Formula, Symmetry, Theory, Remark, Maximum zone-center phonon frequency (no LO-TO splitting) [1/cm]
Al2MgSe4, Cccm, DFT-r2SCAN, without LO-TO splitting, 436